Calculated properties

| crystal | case | functional | remark | result |
|---|---|---|---|---|
| ZnO (P63mc) with Al on 1.39% of the Zn sites (5.9×10²⁰ cm⁻³) | periodic array of neutral dopants, at the undoped r2SCAN lattice, no spin-orbit coupling | TASK on r2SCAN geometries | the same calculation in HSE06 missed its lab check | theoretical bandgap shift of the undoped host with the same number of added electrons and a uniform compensating background -0.029 eV; increase in the optical gap ΔEg,opt (undoped host, equal electron density in jellium) 0.857 eV; optical effective mass m*_opt of the dopant-free host with as many extra electrons and a uniform neutralizing background 0.397 mₑ; unscreened plasma energy ħω_p of the undoped host at the same electron density in jellium 1.43 eV |
| C2/m β-Ga2O3 with 1.67% Si substitution on the Ga sublattice (6.3×10²⁰ dopants/cm³) | uncharged dopants in a regular array, each next to 4 oxygen atoms, r2SCAN lattice as before doping, SOC ignored | LAK on r2SCAN geometries | the same calculation in HSE06 missed its lab check | theoretical bandgap shift of the undoped host with the same number of added electrons and a uniform compensating background -0.003 eV; increase in the optical gap ΔEg,opt (undoped host, equal electron density in jellium) 0.826 eV; optical effective mass m*_opt of the dopant-free host with as many extra electrons and a uniform neutralizing background 0.393 mₑ; unscreened plasma energy ħω_p of the undoped host at the same electron density in jellium 1.49 eV |
| Ti-doped ZnO (P63mc, 2.78% of Zn sites substituted, 1.2×10²¹ cm⁻³) | neutral dopants arranged periodically, fixed undoped r2SCAN cell, without spin-orbit interaction | r²SCAN | the same calculation in HSE06 missed its lab check | theoretical bandgap shift of the undoped host with the same number of added electrons and a uniform compensating background -0.050 eV; increase in the optical gap ΔEg,opt (undoped host, equal electron density in jellium) 1.854 eV; optical effective mass m*_opt of the dopant-free host with as many extra electrons and a uniform neutralizing background 0.565 mₑ; unscreened plasma energy ħω_p of the undoped host at the same electron density in jellium 2.40 eV |
| SnO2 (P42/mnm) with a substitutional phosphorus concentration of 1.7×10²¹ cm⁻³ (6.25% of the tin positions) | neutral dopants arranged periodically, fixed undoped r2SCAN cell, without spin-orbit interaction | TASK on r2SCAN geometries | the same calculation in HSE06 missed its lab check | theoretical bandgap shift of the undoped host with the same number of added electrons and a uniform compensating background -0.030 eV; increase in the optical gap ΔEg,opt (undoped host, equal electron density in jellium) 1.717 eV; optical effective mass m*_opt of the dopant-free host with as many extra electrons and a uniform neutralizing background 0.456 mₑ; unscreened plasma energy ħω_p of the undoped host at the same electron density in jellium 2.28 eV |
| As-site-doped GaAs (F-43m) with 6.9×10²⁰ C atoms per cm³ (3.12% of that sublattice) | neutral dopants arranged periodically, fixed undoped r2SCAN cell, without spin-orbit interaction | r²SCAN | the same calculation in HSE06 missed its lab check | theoretical shift in band-gap energy when the undoped host is given as many holes, balanced by a uniform negative background charge 0.006 eV; absorption-edge upshift ΔE (undoped host + jellium, same hole concentration p) 0.422 eV; optical effective mass m*_opt of the dopant-free host with as many holes and a uniform neutralizing background 0.411 mₑ; unscreened free-carrier plasma energy of the dopant-free host under p-type jellium doping to the same carrier concentration 1.52 eV |
| Nb-doped 2H-WS2 (P63/mmc) with 4.17% of W sites substituted (7.7×10²⁰ cm⁻³) | layered bulk crystal, periodic neutral dopants, pristine r2SCAN+rVV10 cell, no SOC | HSE06 on r2SCAN+rVV10 geometries | this method missed its lab check | theoretical shift in band-gap energy when the undoped host is given as many holes, balanced by a uniform negative background charge -0.039 eV; optical effective mass m*_opt of the dopant-free host with as many holes and a uniform neutralizing background 0.720 mₑ; unscreened free-carrier plasma energy of the dopant-free host under p-type jellium doping to the same carrier concentration 1.21 eV |
| In-site-doped InAs (F-43m) with 2.8×10²⁰ Zn atoms per cm³ (1.56% of that sublattice) | periodic dopant array, charge state q = 0, cell fixed to the undoped r2SCAN+rVV10 lattice, no SOC | LAK on r2SCAN geometries | the same calculation in HSE06 missed its lab check | theoretical shift in band-gap energy when the undoped host is given as many holes, balanced by a uniform negative background charge 0.002 eV; absorption-edge upshift ΔE (undoped host + jellium, same hole concentration p) 0.242 eV; optical effective mass m*_opt of the dopant-free host with as many holes and a uniform neutralizing background 0.483 mₑ; unscreened free-carrier plasma energy of the dopant-free host under p-type jellium doping to the same carrier concentration 0.890 eV |
| 3C-SiC (F-43m) with Te on 1.56% of the Si sites (7.6×10²⁰ cm⁻³) | periodic array of neutral dopants, at the undoped r2SCAN lattice, no spin-orbit coupling | TASK on r2SCAN geometries | the same calculation in HSE06 missed its lab check | theoretical bandgap shift of the undoped host with the same number of added electrons and a uniform compensating background -0.045 eV; optical effective mass m*_opt of the dopant-free host with as many extra electrons and a uniform neutralizing background 0.346 mₑ; unscreened plasma energy ħω_p of the undoped host at the same electron density in jellium 2.45 eV |
| β-Ga2O3 (C2/m) with Ge on 1.67% of the Ga sites (6.3×10²⁰ cm⁻³) | periodic array of neutral dopants, site beside 4 O, at the undoped r2SCAN lattice, site symmetry m, no spin-orbit coupling | r²SCAN | the same calculation in HSE06 missed its lab check; another form is close in energy, and other methods may prefer it | theoretical bandgap shift of the undoped host with the same number of added electrons and a uniform compensating background -0.008 eV; increase in the optical gap ΔEg,opt (undoped host, equal electron density in jellium) 0.840 eV; optical effective mass m*_opt of the dopant-free host with as many extra electrons and a uniform neutralizing background 0.389 mₑ; unscreened plasma energy ħω_p of the undoped host at the same electron density in jellium 1.50 eV |
| GaN (space group P63mc) with 2.08% O occupancy of the N sites (9.2×10²⁰ O atoms per cm³) | neutral dopants arranged periodically, fixed undoped r2SCAN cell, without spin-orbit interaction | LAK on r2SCAN geometries | the same calculation in HSE06 missed its lab check | theoretical bandgap shift of the undoped host with the same number of added electrons and a uniform compensating background -0.016 eV; increase in the optical gap ΔEg,opt (undoped host, equal electron density in jellium) 1.277 eV; optical effective mass m*_opt of the dopant-free host with as many extra electrons and a uniform neutralizing background 0.419 mₑ; unscreened plasma energy ħω_p of the undoped host at the same electron density in jellium 1.74 eV |
| As-doped 2H-MoSe2 (P63/mmc) with 2.08% of Se sites substituted (6.7×10²⁰ cm⁻³) | layered bulk crystal, periodic neutral dopants, pristine r2SCAN+rVV10 cell, no SOC | TASK on r2SCAN+rVV10 geometries | the same calculation in HSE06 missed its lab check | theoretical shift in band-gap energy when the undoped host is given as many holes, balanced by a uniform negative background charge 0.006 eV |
| Ge (Fd-3m) with Al on 1.85% of the Ge sites (8.1×10²⁰ cm⁻³) | periodic array of neutral dopants, at the undoped r2SCAN lattice, no spin-orbit coupling, conduction band edge taken at L | r²SCAN | the same calculation in HSE06 missed its lab check; the band edge that is followed isn't the host's outermost in this method | theoretical shift in band-gap energy when the undoped host is given as many holes, balanced by a uniform negative background charge 0.009 eV |